{"compound": "Ti2HfSe6", "space_group": "P-31m, trigonal", "system": "atomically thin sheet, 1 layer", "method": "HSE06+D3(BJ)", "calculated electronic band gap [eV]": 0.5}
{"compound": "SnPd6Ca2", "space_group": "P-3m1, trigonal", "method": "r²SCAN", "calculated electronic band gap [eV]": 0.0}
{"compound": "Au2AgRbSe2", "space_group": "C2/m, monoclinic", "method": "HSE", "calculated electronic band gap [eV]": 2.3}
{"compound": "CsGaBr4", "space_group": "Pnma", "system": "(100) surface, 6.1 Å film", "method": "HSE12", "calculated electronic band gap [eV]": 5.6}